First-principles data

Calculations on a surface O atom (bonded to 3 La, and to Al of the adsorbate; 0.3 Å below the adsorbate-free surface's top heavy atom; one of 2 alike) beside the adsorbed product of the step O-H* + O-AlEt2* → (O)2AlEt* + C2H6 (earlier: AlEt3 monomer binds at O-H and loses Et as C2H6) on hydroxylated hexagonal La2O3(0001), with 10.0 OH per nm² (coverage 0.83 per nm²) with r²SCAN on r²SCAN+rVV10 geometries (remark: one of several forms of this termination; the surface is metastable, as it has a lower form; the product may have lower forms; a little less sure, as it converged slowly) yield a net Bader charge of the core-ionized oxygen atom, core-hole charge included of -0.89 e. Calculations on Cd on Si's site at the perfect screw dislocation in Si (Fd-3m) (Burgers vector 1/2⟨110⟩, line along ⟨110⟩, core structure: glide set, reconstructed with a double period, one defect per 15.4 Å of line) with HSE06 on r²SCAN geometries (remark: the same calculation in r2SCAN missed its lab check) yield a segregation energy from the bulk (charge state -1) to the dislocation core (charge state 0), Fermi level at mid-gap, sign chosen so that positive means attraction of 1.32 eV, a binding energy to the dislocation in charge state 0 (positive = attractive) of 1.43 eV and a binding energy to the dislocation in charge state -1 (positive = attractive) of 1.11 eV. With optB88-vdW//rev-vdW-DF2, we obtain for the elementary step Al(C₂H₅)Cl* → AlCl* + C₂H₅* over Al/Cu-terminated η2-CuAl(001) with lattice axes ordered b < c < a (remark: the same calculation in rev-vdW-DF2 missed its lab check) an energy barrier for the surface reaction from the adsorbed initial state of 0.59 eV. Calculations on a Ga atom (bonded to 4 O; to 5 O without the defect; 2.19 Å from the defect) at an O vacancy (charge 0; the missing O was bonded to 1 In and 2 Ga; nearest metals Ga at 1.6 Å, In at 1.7 Å, Ga at 2.2 Å, Zn at 2.9 Å and In at 3.1 Å) in In-Ga-Zn oxide (amorphous, 2:3:1 metal atomic ratio) with r2SCAN meta-GGA (remark: such values missed their lab check; a learned potential made the glass) yield a ⁷¹Ga quadrupolar coupling constant C_Q of 26.4 MHz and a quadrupolar asymmetry parameter ηQ of 0.25. With ωB97X-D3(BJ), we obtain for the gas-phase oxidative addition W(CO)5 + HBr → WHBr(CO)5 (remark: the path may end in a higher isomer of the product) an entropy of reaction at 298 K and 1 bar of -137.1 J/(mol K) and a zero-point vibrational energy contribution to the heat of reaction of 6.1 kJ/mol. With RPBE on r²SCAN geometries, we obtain for Nb on the Al site in Mo₃Al (Pm3̄n) (chemical potentials bounded by the elemental phases or spontaneous vacancy formation, competing compounds not considered) (remark: not checked against measurements) a dissolution energy of Nb from bulk Nb (Mo-rich) of 0.64 eV and a dissolution energy of Nb from bulk Nb (Al-rich) of 1.56 eV. With G0W0@ωB97X-D3(BJ)//ωB97X-D3(BJ), we obtain for gaseous SnF4(thf) (name: tetrafluoro(tetrahydrofuran)tin) (remark: not checked against measurements) an EB of occupied level 20 (numbered from the HOMO, degenerate levels grouped) of 26.3 eV, an EB of occupied level 21 (numbered from the HOMO, degenerate levels grouped) of 33.8 eV, an EB of occupied level 22 (numbered from the HOMO, degenerate levels grouped) of 34.9 eV and an EB of occupied level 23 (numbered from the HOMO, degenerate levels grouped) of 35.8 eV. With HSE06 hybrid DFT, we obtain for an O vacancy with one H 3.6 Å away (charge 0; as H on metal; the missing O was bonded to 1 In, 2 Ga and 1 Zn; the metals nearest to the vacant site are Ga at 1.8 Å, Zn at 2.7 Å, Ga at 3.0 Å, Ga at 3.4 Å and Ga at 3.7 Å) in a-InGaZnO₄ at a low density of 4.75 g/cm³ (remark: not checked against measurements; a learned potential made the glass) an excess energy over the mean of the next higher and next lower charge states (positive means never the ground state) of 1.44 eV.